Simulation summary

According to DFT-PBE, trigonal SiSe₂ (P3₁21) has a theoretical Eg (direct) of 1.644 eV. At the DFT (r2SCAN) level, hexagonal VP₂ (P6/mmm) shows a density of states within about 0.2 eV of the Fermi energy of 0.823 states/eV per atom. At the WC level, Hf₂InC MAX phase shows a volume per atom of 17.3 Å3/atom. According to SevenNet-0 (machine-learned potential), Ge2BiAsTe5 (P3m1) (remark: doubtful: it includes the strain energy of another functional's geometry) has a formation energy of -0.13 eV/atom. At the PET-MAD-S 1.6 (machine-learned potential) level, monoclinic Zr₂N₂O (P2₁/m) ((001) in-plane biaxial strain of -1.5%) shows a lowest zone-center optical phonon frequency (negative if imaginary) of -64.65 cm-1. At the DFT-PBEsol level, α-Ta2C (P-3m1) (-1% biaxial strain in the (0001) plane) shows a density of states within about 0.2 eV of the Fermi energy of 0.228 states/eV per atom, an avg. Fermi velocity vF of 4.318 10⁵ m/s, an E_strain of 5.450 meV atom⁻¹ and a ⟨σ∥⟩ (tension positive) of -6.018 GPa. According to DFT-PBEsol, orthorhombic YSc₂InN₄ (Pmm2) ((001) in-plane biaxial strain of +1.6%) has a volume per atom of 12.7 Å3/atom. At the SevenNet-l3i5 (machine-learned potential) level, MgZnO2 (P3m1) (at 1.5 GPa) shows a volume per atom of 12.2 Å3/atom. According to DFT-PBEsol, rhombohedral ordered ZnS₀.₂Te₀.₈ (R3m) has a volumetric mass density of 5.519 g/cm³, a mean nearest-neighbour distance of 2.533 Å, a lattice constant a of 4.201 Å, a lattice parameter c of 51.34 Å and an avg. NN distance at the Zn site (4 neighbors) of 2.573 Å. According to PBEsol0, zinc-blende SiC has a theoretical E_gap of 3.03 eV. Measurements on it find a band gap of 2.36 eV (3C, 298 K). At the DFT-PBE level, trigonal Pb₃S₂Te (P3̄m1) shows a lowest zone-center optical phonon frequency (negative if imaginary) of 19.53 cm-1. According to DFT-PBEsol, a sheet of Pd5AlI2 (-0.75% uniaxial strain in its plane, at right angles to a shortest lattice vector) (remark: without LO-TO splitting) has a highest Γ-point phonon frequency of 264 cm-1. According to PW91, trigonal AgAlTe₂ (P3̄m1) ((0001) in-plane biaxial strain of +1.5%) has a theoretical E_gap of 0.00 eV. Experimentally, unstrained AgAlTe2 (chalcopyrite, I-42d) has a band gap of 2.2 eV. At the DFT-PBEsol level, orthorhombic InGa₃P₂As₂ (Pmm2) ((001) in-plane biaxial strain of +1%) shows a volume per atom of 22.9 Å3/atom. At the DFT (r2SCAN) level, monoclinic Zr₃TiPt₄Si₄ (Pm) ((001) in-plane biaxial strain of +2%, no out-of-plane cell relaxation) shows an E_strain of 16.62 meV atom⁻¹ and a ⟨σ∥⟩ (tension positive) of 7.967 GPa. According to DFT-PBE, trigonal ZrMoN₂ (P3̄m1) ((112̄0) in-plane biaxial strain of +3%, no out-of-plane cell relaxation) has a mean nearest-neighbour distance of 2.268 Å, a minimum first-shell distance around Mo of 2.241 Å and a longest center-to-vertex distance in the Mo coordination polyhedron of 2.251 Å.